First-principles data

| Compound | Space group | Theory | Unsigned on-site spin magnetic moment (Mn, w/ SOC) [μB] |
|---|---|---|---|
| MnHf2Si2 | C2/m, No. 12 | r2SCAN | 2.60 |